RuCl(CO)2(a) → Ru(CO)2(a) + Cl(a) on the Ru(0001) facet by harmonic transition-state theory on RPBE//rev-vdW-DF2 → log10 of the forward rate constant in s⁻¹ at 200 °C 11.6, log10 of the forward rate constant in s⁻¹ at 300 °C 11.8, log10 of the forward rate constant in s⁻¹ at 400 °C 11.9, log₁₀(k_−1/s⁻¹), reverse step, per site with θ = 1 for each reacting adsorbate, T = 300 °C 11.4
adsorbate-free Ta(110) surface, ordered monolayer of the thiol C8H18S (R-SH → RS* + ½ H2, R = octyl), molecules packed at 5.21 per nm², 2 to a cell by r2SCAN+rVV10 on rev-vdW-DF2 geometries (remark: this kind of calculation missed its lab check; such changes were mostly too negative) → coating-induced work function change -2.78 eV
AlCl3 on hydroxylated m-ZrO2 (-111) with 2.3 on-top OH, 2.3 bridging OH and 2.3 co-adsorbed H2O molecules per nm², non-dissociative adsorption, θ = 0.75 nm⁻² by r2SCAN+rVV10 (remark: distant slab atoms move, so it may depend on the cell's size; a bond of the surface opens) → shortest bond from adsorbate Cl to surface Zr 2.71 angstrom, shortest bond from adsorbate Al to surface O 1.83 angstrom, O-H(surf)···Cl hydrogen bond length (shortest, H···Cl) 2.35 angstrom, largest Δd(Al-Cl) on adsorption 0.217 angstrom
amorphous phase of In-Ga-Zn-O with 1:1:2 cation stoichiometry, Ga atom (bonded to 4 O; 3.13 Å from the defect) at interstitial H (charge -1; as H on metal; nearest metals Zn at 1.7 Å, In at 1.9 Å, Zn at 2.3 Å, Zn at 2.9 Å and Ga at 3.1 Å) by r²SCAN (remark: such values missed their lab check; a learned potential made the glass; usually not the lowest form at this charge; includes a lasting rearrangement of the glass) → ⁷¹Ga NMR quadrupolar coupling parameter C_Q 16.3 MHz, asymmetry parameter of the nuclear quadrupole interaction 0.28
SiO2/Si(110) interface, Si atom (bonded to 3 Si at 2.35 to 2.37 Å; 0.0 Å from the defect's centre; 0.6 Å into the Si from the interface) at a Si dangling bond (backed by three Si, a centre of the Pb family) (charge -1; 0.6 Å into the Si from the interface) in a stack by r2SCAN ΔSCF on HSE06 geometries (remark: atoms' shifts narrowly missed their lab check; one small model of the interface; the frozen core made Si's shifts 12% too large in test molecules) → Si 2p BE shift (zero at the mean line inside defect-free Si) -1.50 eV
a Ga vacancy with added 2 H near the interface of amorphous SiO2 on amorphous InGaZnO4, 2.6 Å into the amorphous InGaZnO4 from interface 1 by HSE06 (remark: one site in one model; the defect moves or rebonds away from this site; includes a wider rearrangement of the stack; an unsure charge correction; not checked against measurements) → total energy gain from adding 2 free H atoms, charge state +3 throughout 9.09 eV, binding energy against dissociation into 2 free H atoms (positive = bound), at E_F = E_V of amorphous InGaZnO4 10.48 eV
gas-phase dissociation Ni(iPr-amd) → Ni + iPr-amd, iPr-amd: N,N'-diisopropylacetamidinato by B2GP-PLYP-D3(BJ)//ωB97X-D3(BJ) (remark: not checked against measurements) → bond dissociation energy at 0 K 3.45 eV
cubic calcium fluoride in Fm-3m, cubic fluorite phase, [111] tensile loading, zero lateral and shear stresses by r²SCAN → transverse strain ε_⊥ orthogonal to [1-10] and the load under an applied tensile strain of 1% -0.3 %, transverse strain ε_⊥ orthogonal to [1-10] and the load under an applied tensile strain of 2.5% -0.8 %, transverse strain ε_⊥ orthogonal to [1-10] and the load under an applied tensile strain of 5% -1.5 %, transverse strain ε_⊥ orthogonal to [1-10] and the load under an applied tensile strain of 7.5% -2.2 %, transverse strain ε_⊥ orthogonal to [1-10] and the load under an applied tensile strain of 10% -2.8 %
reaction P2* → 2 P* on Al-terminated Al3Ta(110) by RPBE//rev-vdW-DF2 (remark: not checked against measurements) → ΔE_rxn (species adsorbed separately) 0.22 eV
AuBe5 in F-43m, r2SCAN structure by r2SCAN with spin–orbit coupling → ρ₀ × λ, isotropic constant electron mean free path 13.5 ×10⁻¹⁶ Ω m²
gas-phase fragmentation of HfCl4(NH3)⁺ to Cl⁺ and neutral HfCl3(NH3) by ωB97M-V//ωB97X-D3(BJ) (remark: not checked against measurements) → ΔE_diss(0 K) 8.12 eV
amorphous In-Zn mixed oxide with a molar In-to-Zn ratio of 1:2, Zn atom (bonded to 4 O at 1.92 to 2.03 Å), defect-free quenched configuration #2 by r2SCAN with semicore states (remark: such values missed their lab check; a learned potential made the glass; the sign means little, as η is near 1) → ⁶⁷Zn quadrupole coupling constant (C_Q) 12.5 MHz
interstitial H in amorphous In-Ga oxide (In:Ga = 2:1), 180-atom sample no. 5, Fermi level at the conduction band minimum, against ½H2 by HSE06 (relaxed in HSE06) (remark: a learned potential made the glass; not checked against measurements; includes a lasting rearrangement of the glass) → defect formation energy at the lowest-energy site (q = -1, OH beside two trapped electrons) 0.61 eV
gas-phase fragmentation of OsOCl⁺ to Cl⁺ and neutral OsO by ωB97M-V//ωB97X-D3(BJ) (remark: not checked against measurements; a ground state's spin is unsure; spin-contaminated; lacks the spin-orbit correction) → ΔE_diss(0 K) 8.14 eV
amorphous In-Ga oxide (In:Ga = 1:1), O atom (bonded to 3 Ga; 2.65 Å from the defect) at interstitial H (charge +1; as a hydroxyl; nearest metals Ga at 2.3 Å, Ga at 2.3 Å, Ga at 2.5 Å, Ga at 2.9 Å and In at 3.2 Å) by HSE06 on r2SCAN geometries (remark: such values missed their lab check; a learned potential made the glass) → C_Q(¹⁷O) 5.73 MHz
dissociation of adsorbed CH into C* and H* on Ir(111) by RPBE//rev-vdW-DF2 (remark: not checked against measurements) → ΔE_rxn (species adsorbed separately) 0.54 eV
Si–O bond scission by H3PO4 in water for the SiH(OH)2–OSiH3 cluster model of hydrogen silsesquioxane (HSQ), 1 M etchant, 3 more waters treated explicitly, associative channel by LC-ωPBE-D3(BJ)/SMD//B3LYP-D4 (remark: this method missed its lab check; the change with temperature is unreliable) → common logarithm of the transition-state theory (TST) rate per bond per second in 1 molar etchant at 80 °C 0.9, common logarithm of the transition-state theory (TST) rate per bond per second in 1 molar etchant at 160 °C 1.3
isolated system of one neutral germanium atom and one neutral molybdenum atom, lowest-lying state found, central collision (b = 0), energy in the centre-of-mass frame by scalar-relativistic CCSD(T) (remark: not checked against measurements) → apsis of the collision at 1 eV 1.857 angstrom, apsis of the collision at 3 eV 1.761 angstrom, apsis of the collision at 10 eV 1.584 angstrom, apsis of the collision at 30 eV 1.368 angstrom, apsis of the collision at 100 eV 1.094 angstrom, apsis of the collision at 300 eV 0.846 angstrom
amorphous Ga-Zn oxide (Ga:Zn = 1:1), O atom (bonded to 2 Ga and 1 Zn; 3.01 Å from the defect) at interstitial H (charge -1; as H on metal; nearest metals Zn at 1.7 Å, Zn at 1.8 Å, Ga at 2.5 Å, Zn at 3.1 Å and Ga at 3.3 Å) by HSE06 on r2SCAN geometries (remark: such values missed their lab check; a learned potential made the glass; usually not the lowest form at this charge) → C_Q(¹⁷O) 6.00 MHz
bare copper (111) substrate, band of the rock of CH2 bonded to C and S (mixed with the rock of CH3 bonded to C; one mode per cell) at the reacting site after the step EtSH → SEt* + H* (EtSH dissociates at a bond to H), cell area 0.9 nm² by r2SCAN+rVV10 (remark: the product may have lower forms) → relative contribution of the named vibration to the band 65 %
4H-SiC in P63mc, interstitial N by DD-RSH-CAM (remark: a lower state may be missing; this method missed its lab check) → (0/1+) donor level above the valence band 1.09 eV, (0/1+) donor level below the conduction band 2.25 eV, (1−/0) acceptor level above the valence band 2.22 eV, (1−/0) acceptor level below the conduction band 1.11 eV
β-silicon nitride in P63/m, V(N)–Si(N), first N site 3-coordinate by Si, mean 1.73 Å, second N site 3-coordinate by Si, mean 1.74 Å, spin-only moments 0 μB (charge +2) and 1 μB (charge +1), charge +1 in a higher-lying local minimum by HISS (remark: such values missed their lab check) → vertical emission energy for radiative electron capture at charge state +2 2.23 eV, vertical defect-to-conduction-band transition energy, initial charge +1 4.24 eV, E_em^vert (h⁺ capture, initial q = +1) 2.39 eV, vertical hole photoionization energy of the defect in charge state +2 4.39 eV
Si(001)/SiO2/HfO2 stack, mean line of the regular Si atoms inside the amorphous SiO2 on the channel's lower face in a stack by PBEsol on HSE06 geometries (remark: one small model of the interface; the frozen core made Si's shifts 12% too large in test molecules) → σ(ΔE_B) over atoms for Si 2p (initial state) 0.54 eV
gaseous CF3CCHF by ωB97M-V//ωB97X-D3(BJ) (remark: not checked against measurements) → AEA 2.73 eV